DFT results

| compound | case | functional | remark | result |
|---|---|---|---|---|
| elementary reaction Ru(acac)3(ads) + O(ads) → Ru(CH3C(O)CHC(CH2)O)(acac)2(ads) + OH(ads) on the Ru(0001) surface | acac: acetylacetonate | rev-vdW-DF2 | this method puts whole depositions too far uphill; an adsorbed state has a lower form, perhaps behind a barrier; close to its periodic image, so may depend on the cell's size | reaction energy (each species adsorbed separately) -1.18 eV |
| Mo (110), bare | reaction [C5H7O2]* + Mo(CO)6 → [C5H7O2]Mo(CO)5* + CO at a full inhibitor layer of acetylacetone (enol) (bound by Hacac → C5H7O2* + ½ H2; 3.3 per nm²), less one molecule per cell,, slab cell with a surface area of 1.54 nm² | rev-vdW-DF2//r2SCAN+rVV10 | not checked against measurements; other bonds change too | reaction energy (from the separated reactants to the adsorbed products) -1.29 eV; reaction energy (from the separated reactants to the separated products) -1.38 eV |